When LaLuO$_{3}$ (space group P$\bar{3}$m1) is calculated with PBEsol, the electron effective mass is 1.48 m_e.

We ran PBE on CdSe (space group P6$_{3}$mc) and found that its electron effective mass is 0.06 m_e. As measured, CdSe (wurtzite, P63mc) has an electron mass of 0.13 m_e (300 K).

When LaSi$_{2}$NbO$_{8}$ (space group I$\bar{4}$m2) (+2.4% equibiaxial strain in (100), other strain components zero) is calculated with PBE (remark: doubtful: the k-points may have missed a band edge, or a crossing of bands), the electron effective mass is 2.62 m_e.

When GaAsP$_{2}$Te$_{6}$ (space group R3) is calculated with rVV10 (remark: doubtful: the gap is so narrow that the bands may be inverted), the electron effective mass is 0.29 m_e.

We ran GFN1-xTB (tight binding) on AlB$_{7}$N$_{8}$ (space group Cmm2) (-1% axial strain in the [001] direction) (remark: doubtful) and found that its electron effective mass is 1.20 m_e.

When MgZn$_{2}$Se$_{3}$ (space group Imm2) (+4.5% axial strain in the [001] direction) is calculated with r²SCAN, the electron effective mass is 0.15 m_e.

When Cu2InGaO4 (space group C2/m) (-1% uniaxial strain along [001]) is calculated with LDA, the electron effective mass is 0.46 m_e.

When alpha-AlAsO$_{4}$ is calculated with PBE+D3(BJ), the electron effective mass is 0.53 m_e.